Simulation summary

[r²SCAN+rVV10] Co6Ir5NiW4 (Pmm2, No. 25), middle pair (remark: doubtful: it includes the strain energy of another functional's geometry): pairwise interaction energy ΔE_int (positive = repulsive) = -0.105 eV
[r²SCAN+rVV10] PbI2 (P3m1, No. 156): ΔHf = -1.01 eV/atom; vs experiment: PbI2 (P-3m1): formation enthalpy -175.48 kJ/mol (298 K)